Calculated properties

compound & space group & case & functional & wavenumber of the lowest-lying optical phonon at the Brillouin zone centre (negative if imaginary) [cm^-1] \\
\hline
AuNbScTi & P4mm, no. 99 & - & DFT-PBEsol & 110.2 \\
AlHfPt & P6$_3$/mmc, no. 194 & in the unit cell of TiPtAl & DFT-r2SCAN & 94.42 \\
CGe$_3$PbSi$_3$ & Amm2, no. 38 & - & DFT-HSE06 & 52.99 \\
Ag$_2$Al$_2$SSe$_2$Te & C2, no. 5 & -1% isotropic strain within the (001) plane & DFT-PBEsol & 26.35 \\
Cu$_8$Ru & I4/mmm, no. 139 & - & DFT-PBEsol & 144.0 \\
Al$_3$VZr$_2$ & R$\bar{3}$m, no. 166 & uniaxial strain ε = -2.4% along [0001] & DFT-r2SCAN & 143.1 \\
La2BiO2 & I4/mmm & - & DFT-r2SCAN & 59.33 \\
ZrIrCu & Cmcm & at 10 GPa & SevenNet-0 (machine-learned potential) & 66.66 \\